Computed values

formula	system	functional	remark	result
amorphous InGaZnO4 with 6.9 OH per nm²	surface O atom (bonded to 2 Zn, and to Zr of the adsorbate; accepting an H bond from O; 1.7 Å below the adsorbate-free surface's top heavy atom) beside intact adsorbed ZrCl4, coverage 0.86 per nm²	r²SCAN ΔSCF on r²SCAN+rVV10 geometries	its lab check passed, but had no case like this; one small patch, and a learned potential made the glass; the surface is metastable, as it has a lower form; a bond of the surface opens	oxygen 1s ionisation energy referred to the adsorbate-free surface's vacuum level after calibration against a single measured line 534.58 eV; EB(O 1s) − EB(substrate O 1s) 0.04 eV; initial-state term of ΔEB(O 1s) relative to the substrate line -0.07 eV; screening component of the substrate-referenced oxygen 1s binding-energy shift 0.11 eV
α-quartz SiO2(10-10) with 7.6 vicinal silanols per nm²	surface O atom (bonded to Si, and to Si of the adsorbate; accepting an H bond from O; 0.2 Å below the adsorbate-free surface's top heavy atom) beside the adsorbed product of the step O-H* + SiMe3(NMe2) → O-SiMe3* + HNMe2, coverage 0.76 per nm²	HSE06 ΔSCF on r²SCAN+rVV10 geometries	its lab check passed, but had no case like this; the product may have lower forms	oxygen 1s ionisation energy referred to the adsorbate-free surface's vacuum level after calibration against a single measured line 537.75 eV; EB(O 1s) − EB(substrate O 1s) -0.34 eV